A neutral S-on-Pt antisite (next to 1 S and 5 Se) in a sheet of ordered PtS0.5Se1.5 (supercell of 24 atoms) was studied in TM (remark: doubtful), where its E_vac − E_VBM equals 5.36 eV.
A (010)-oriented surface of Al4CoTi (space group Amm2, orthorhombic) (film 7.8 angstroms in thickness) was studied in LDA, where its near-Fermi-level density of states (DOS, window half-width ≈ 0.2 eV) equals 0.651 states/eV per atom.
Within LDA, Br substituting for Se (site 4 of 6) in HfZr3Se6Te2 (space group Cm) (1 in 24) (remark: doubtful: it includes the strain energy of another functional's geometry) is found to have a substitutional energy of -0.52 eV.
Within r2SCAN, Zr substituting for Hf in Hf2GaN (space group R-3m) (1 in 14) is found to have a near-Fermi-level density of states (DOS, window half-width ≈ 0.4 eV) of 0.332 states/eV per atom.